We ran HSE06 on wurtzite Al0.67Sc0.33N with Si on 6.25% of the cation sites and compensating vacancies on 2.08% of the cation sites (stress-free, one quasi-random Al28Sc16Si3N48 cell, single domain) (remark: the same calculation in r2SCAN+rVV10 missed its lab check) and found that its piezoelectric modulus d33 is 20.2 pm/V, its piezoelectric modulus d31 is -7.0 pm/V, its piezoelectric modulus d15 is -3.2 pm/V and its effective d33,f of a film clamped by its substrate, along c is 11.67 pm/V.
We ran rev-vdW-DF2//r²SCAN+rVV10 on pinacolborane adsorbed on amorphous Si3N4 with 4.3 NH2 and 4.3 NH per nm² (1.16 nm² cell) (remark: not checked against measurements; one patch of a glass that a learned potential made; the slab has a lower form) and found that its adsorption energy for molecular (undissociated) adsorption, negative if favorable is -0.85 eV.
When an isolated neutral K–Cu atom pair (lowest-lying electronic state obtained) is calculated with scalar-relativistic r²SCAN, the energy of the second-lowest electron configuration found relative to the lowest at r = 0.35 Å is 0.96 eV, the energy of the second-lowest electron configuration found relative to the lowest at r = 0.4 Å is 0.49 eV and the energy of the second-lowest electron configuration found relative to the lowest at r = 0.6 Å is 0.23 eV.
When [Fe(OH)(H2O)5]2+ = [Fe(OH)2(H2O)4]+ + H+ (aqueous) is calculated with ωB97M-V/SMD//B3LYP-D4 with 12 explicit outer waters (remark: this method missed its lab check; the method's mean absolute error on like measurements is 1.6 log units), the pKa value at 25 °C is 3.6 and the ΔG° of reaction at 25 °C is 20.6 kJ/mol.
We ran PBE0-D3(BJ)//ωB97X-D3(BJ) on gaseous Y(EtCp)3 (name: tris(ethylcyclopentadienyl)yttrium) (remark: not checked against measurements; more diffuse functions might bind the anion more) and found that its electron affinity E(optimized neutral) − E(optimized anion) is 0.31 eV and its vertical detachment energy of the anion is 0.26 eV.
When off-center N on Si's site in Pt2Si (I4/mmm) is calculated with LAK + defect scattering theory (remark: not checked against measurements; spin-orbit coupling would change it), the isotropic average of the dilute-limit defect resistivity per at.% is 12.0 μΩ cm per at.%.
We ran r²SCAN+rVV10 on Si-doped tetragonal HfO2 (P42/nmc, 12.5% cation substitution) with dopants sequentially filling adjacent cation planes perpendicular to the a axis of the polar phase (Hf28Si4O64 cell at its equilibrium lattice parameters) (remark: the tetragonal cell is distorted, and is tetragonal only on average) and found that its Bader charge of Si (average) is 3.30 e, its Bader charge of Hf (average) is 2.74 e and its Bader charge of O (average) is -1.40 e.
When Pd substituting for one Mo atom at a depth of 5.0 Å in Si-terminated tetragonal MoSi2(112) is calculated with RPBE on rescaled rev-vdW-DF2 geometries (remark: the same calculation in rev-vdW-DF2 missed its lab check on pure metals), the ΔE_sub (Pd from Pd(s), Mo to Mo(s)) is 1.69 eV.
We ran transition-state theory on r²SCAN+rVV10 on the reaction HfCl4 → HfCl3* + Cl* at a full inhibitor layer of diethyl sulfide (bound by Et2S → C4H9S* + ½ H2; 2.7 per nm²), less one molecule per cell, on bare (111) face of copper (surface cell area 1.48 nm², p = 10 Pa) (remark: not checked against measurements; the inhibitors move aside, over an unknown barrier; with estimated vibrations) and found that its Arrhenius Ea of the reaction from the adsorbed state at 250 °C is 0.20 eV, its base-10 logarithm of the Arrhenius A factor for reaction from the adsorbed precursor state in s⁻¹ at 250 °C is 13.1, its common logarithm of the forward reaction rate coefficient (per second, from the adsorbed state) at 250 °C is 11.2, its log10 of the backward rate constant (s⁻¹) at 250 °C is 11.2 and its log₁₀ of the forward reaction rate per surface site (s⁻¹) at 250 °C, back reaction ignored is 4.1.
We ran rev-vdW-DF2 on CH3NHC adsorbed on W(110) (remark: this method missed its lab check) and found that its formation energy relative to CH4(g), NH3(g) and H2(g) is 0.89 eV.
When the removal of one surface atom as GaBr3(g) on initially bare amorphous InGaZnO4, after adsorbing 3.4 HBr per nm² (1.16 nm² cell) is calculated with HSE06//r²SCAN+rVV10 (remark: not checked against measurements; a rebuilt layer, which a real surface needn't reach; an upper bound; one patch of a glass that a learned potential made), the ΔE_rem (minimum over sites found, any ligands supplied by the surface) is 4.71 eV.
We ran RPA on Cu(111) under a methylated silica monolayer that faces it with 4 hydroxyl groups per Si8O12 cell (a model of a low-k dielectric) (remark: not checked against measurements; an idealized interface; sensitive to the k-points) and found that its work of adhesion, Wad is 0.144 J/m².
We ran RPBE//rev-vdW-DF2 on the elementary step CH3CH* + * → CH2CH* + H* on Mo3Si(110) with Si termination and found that its Ea from the adsorbed reactant is 0.68 eV.
When a Hf atom (in HfI3; bonded to 3 I, and to 2 O and 2 Ir of the surface) of reacted HfI4 (split into HfI3 (on Ir and O) and I (on Ir)) on (2×2) phase of fcc-site O on Ir(111) at 1/4 ML coverage (surface coverage 0.98 nm⁻²) is calculated with r²SCAN ΔSCF on r²SCAN+rVV10 geometries (remark: its lab check passed, but had no case like this; its calibration, in a metal, may not carry over; other products may be lower; less sure for a transition metal in a compound), the EB(Hf 4f7/2) (EF = 0, calibrated to one experimental line) is 15.34 eV.
We ran LDA on r²SCAN+rVV10 geometries on yttrium substituted on the hafnium site at the 180° domain wall on (100) in ferroelectric Pca2_1 HfO2 (with the tetragonal pattern reversed and the polar layers in register, charge -1, defect at (0, 0, 0) of the non-polar parent's cell, one defect per 51 Å² of wall) (remark: not checked against measurements; uncorrected for its images' field, which can attract the wall) and found that its domain-wall binding energy of the defect (positive = bound) is 0.134 eV and its absolute domain-to-domain energy difference of the defect is 0.001 eV.
When a free-standing (100) film of 6 cation layers cut from antipolar orthorhombic (Pbca) HfO2 (indexed on a 10.0 × 5.2 × 5.0 Å cell, with 2 × (O added as a peroxide) on each face per 26 Å² cell) is calculated with r²SCAN on r²SCAN+rVV10 geometries (remark: not checked against measurements), the surface energy (mean of both faces, relative to the crystal and free O2 at 0 K) is 2.3 J/m², the E_form from bulk monoclinic P21/c and free molecular O2 at 0 K is 671.1 meV per cation, the energy of the uncleaved crystal above the bulk monoclinic phase (space group P21/c) is 44.1 meV per cation, the reaction energy per O added to the bare film as a peroxide from O2 (negative if favourable) is 0.148 eV and the absolute vacuum-level difference between the two surfaces is 1.34 eV.
When a vacant C site neighboring a B-for-Si substitution in 4H-SiC (4H polytype, charge -1, C1 symmetry, local vibrational mode: the 2nd highest of 2, mostly of atoms other than the defect's B, in a phonon gap) is calculated with PBEsol at r²SCAN's lattice (remark: its lab check passed, but had no case like this), the wave number within the harmonic approximation is 692 cm⁻¹.
We ran rev-vdW-DF2//r²SCAN+rVV10 on the etch step (*Si)3Si(NH2) + HF(g) → (*Si)2SiF(NH2) + *SiH (HF breaking the Si-Si back bond) on Si(111), with one H on each top Si atom (1.15 nm² cell) (remark: r2SCAN+rVV10 missed its lab check on barriers) and found that its activation energy from the adsorbed state is 1.89 eV, its barrier height relative to the separated reactants is 1.37 eV and its reverse barrier height is 1.67 eV.
We ran PBEsol ΔSCF on r²SCAN+rVV10 geometries on a C atom (in C8H13Pt; bonded to 3 C and Pt) of the adsorbed product of the step Pt(MeCp)Me3 → Pt(MeCp)Me2* + Me* on O-precovered Ru(0001) (0.25 ML, hcp sites, 2×2) (surface coverage 0.99 nm⁻²) (remark: its lab check passed, but had no case like this; the product may have lower forms) and found that its EB(C 1s) (EF = 0, calibrated to one experimental line) is 284.93 eV.
When the reaction [C2H3O2]* + MoCl5 → Cl* + [C2H3O2]MoCl4 at a full inhibitor layer of acetic acid (bound by AcOH + OH* → C2H3O2* + H2O; 3.4 per nm²), less one molecule per cell, on amorphous SiO2 with 4.1 OH per nm² (1.45 nm² cell, gas at 10 Pa) is calculated with transition-state theory on optB88-vdW//r²SCAN+rVV10 (remark: not checked against measurements; an unconfirmed saddle; one patch of a glass that a learned potential made; the slab has a lower form; with estimated vibrations), the common logarithm of the forward reaction rate coefficient (per second, from the adsorbed state) at 400 °C is 1.4.
We ran CCSD(T)//ωB97X-D3(BJ) on gaseous NbCl2 (name: niobium dichloride) (remark: not checked against measurements; a ground state's spin is unsure) and found that its electron affinity E(optimized neutral) − E(optimized anion) is 1.37 eV and its vertical detachment energy of the anion is 1.40 eV.
When Gd,Ti-codoped polar orthorhombic (Pca2_1) ZrO2 with Gd on 12.5% and Ti on 6.25% of the cation sites and compensating vacancies on 3.12% of the O sites (zero external stress, random alloy modelled by one Zr26Gd4Ti2O62 SQS) is calculated with r²SCAN+rVV10 (remark: the polar phase is strongly distorted), the effective number of nearest neighbors of Gd is 7.0, the mean bond distance of Gd to its bonded neighbours is 2.323 Å, the effective number of nearest neighbors of Zr is 6.6, the mean bond distance of Zr to its bonded neighbours is 2.143 Å, the effective number of nearest neighbors of Ti is 5.3 and the mean bond distance of Ti to its bonded neighbours is 1.955 Å.
We ran r²SCAN+rVV10 on cation-anion co-doped m-ZrO2 (P21/c), Ta on 12.5% of cation sites, N on 6.25% of anion sites (zero external stress, random alloy modelled by one Zr28Ta4O60N4 SQS) and found that its density is 6.418 g cm⁻³ and its effective phonon frequency of the polar modes is 350 cm⁻¹.
When the gas-phase dissociation InF3(OMe2) → InF2(OMe2) + F is calculated with B2GP-PLYP-D3(BJ)//ωB97X-D3(BJ) (remark: not checked against measurements), the bond strength (BDE, 0 K) is 4.69 eV.